Calculated properties

Compound  experimental value  Theory  Remark  Highest zone-center phonon frequency [cm⁻¹]
B2 thallium chloride  zone-centre TO phonon 63.2 cm⁻¹  B3LYP  negative for an imaginary frequency, so the structure is unstable in this method; without LO-TO splitting  -30